Computed values

Zr substituting for Nb (14-fold site) in Ta2Nb2W7Mo (space group P3m1) (1 in 6) was studied in DFT-r2SCAN, where its substitution energy E_sub equals 0.73 eV.

A Mo_W center in tetragonal MgWRh6 (space group P4/mmm) (1 out of 4) was studied in PET-OMat-S (machine-learned potential), where its substitution energy E_sub equals 0.10 eV.

Sn substituting for Ga in rock-salt GaTe (space group Fm-3m) (1 in 27) was studied in r2SCAN+SOC (remark: doubtful: it includes the strain energy of another functional's geometry), where its substitution energy E_sub equals 0.27 eV.

Within DFT-r2SCAN, a Te_Ca center in scheelite-type calcium molybdate (1 out of 8) is found to have a substitution energy E_sub of 9.40 eV.

A Sn_Te center in tetragonal Ga2S2Te (space group I4_1md) (1 out of 6) was studied in DFT-PBEsol, where its substitution energy E_sub equals 1.63 eV.

Within SevenNet-0 (machine-learned potential), a Se_O center in a sheet of Ge2O3 (1 out of 18) is found to have a substitution energy E_sub of 3.11 eV.

Se substituting for As in CoAsTe (space group P213) (1 in 16) was studied in MACE-MPA-0 (machine-learned potential), where its substitution energy E_sub equals -0.37 eV.

Within r2SCAN+rVV10, a Sc_Zr center (next to 6 S) in trigonal Zr3S3Se2Te (space group P3m1) (1 out of 12) is found to have a substitution energy E_sub of 0.17 eV.

Within DFT-r2SCAN, a Se_Bi center in monoclinic Cu2BiO4 (space group C2/c) (1 out of 4) is found to have a substitution energy E_sub of 2.46 eV.

Ni substituting for Zn (next to 4 Ir and 4 Zn) in TaIrZn2 (space group F-43m) (1 in 16) was studied in DFT-PBEsol (remark: doubtful), where its substitution energy E_sub equals 0.79 eV.

An O_N center (next to 4 Ti and 2 Zr) in tetragonal ordered Zr0.25Ti0.75N (space group I4/mmm) (1 out of 16) was studied in MACE-MPA-0 (machine-learned potential), where its substitution energy E_sub equals -1.79 eV.

Within vdW-DF2, a Pb_Ge center (site 1 of 2) in ST12 germanium (1 out of 48) (remark: doubtful: it includes the strain energy of another functional's geometry) is found to have a substitution energy E_sub of 0.84 eV.